When a gain peak (mostly the antisymmetric deformation of CH3 bonded to Si) in the infrared difference spectrum (after less before, reacting groups only, field normal to the surface, 20 cm-1 line width) of the step O-H* + SiMe3(NMe2) → O-SiMe3* + HNMe2 on Si0.5Ge0.5(100) with OH bonded to each dimer's Si and H bonded to its Ge, alternating from side to side along the dimer row (1.2 nm² cell) is calculated with r2SCAN+rVV10 (remark: one random arrangement of the alloy; the product may have lower forms), the harmonic wavenumber is 1445 cm-1.
When the reaction Ge-S + NH3 → Ge-NH2 + H-S of one molecule with one Ge-S bond in vitreous GeS2 (at one 2.42 Å bond picked for a low product, with the attacked Ge bonded to 2 S, and the leaving S to 2 Ge at an angle of 89° to the bond) is calculated with r2SCAN+rVV10 (remark: a learned potential made the glass; the highest of 2 saddles; includes a lasting rearrangement of the glass), the zero-point correction to the transition-state energy (relative to the free gas and the empty glass) is -0.04 eV.
We ran rev-vdW-DF2 on the reaction SiH3Cl* → SiH2Cl* + H* on Ni-terminated δ-Ni2Si(100) (axes b < a < c) precovered with 5.7 CO per nm² (1.05 nm² cell) (remark: the layer rearranges into a higher form than its reference, and a lower one may exist) and found that its Si-H distance in the transition state (breaking bond) is 2.18 Å, its magnitude of the transition state's imaginary frequency (rigid slab) is 344 cm-1, its net Bader charge on the adsorbate in the transition state is -0.01 e and its zero-point correction to the forward barrier is -0.04 eV.
We ran RPBE on nickel germanide (Pnma) (MnP-type structure, axes b < a < c, in tension along [010], other stresses relaxed) and found that its true tensile stress (at 15% tensile strain) is 11.7 GPa, its true tensile stress (at 16.2% tensile strain) is 12.3 GPa, its true tensile stress (at 17.5% tensile strain) is 12.2 GPa and its true tensile stress (at 20% tensile strain) is 7.56 GPa.